Computed values

| formula | space group | case | theory | DOS near EF (about ±0.4 eV) [states/eV per atom] |
|---|---|---|---|---|
| Ti3Mo4RuN8 | Cm | neutral N vacancy (site 5 of 8), 32-atom cell | DFT-r2SCAN | 0.402 |
| Nb3S | Pm-3n, cubic | - | DFT-HSE06 | 0.440 |